Calculated properties

Sr2Au5Al3 (space group Ibam, orthorhombic) was studied in r2SCAN, where its electric field gradient Vzz at Sr equals 1.06 ×10²¹ V/m², its Sr-site field-gradient asymmetry parameter equals 0.41, its unsigned quadrupole coupling constant (QCC) of Sr equals 7.85 MHz and its highest nuclear quadrupole resonance frequency of strontium equals 1.29 MHz.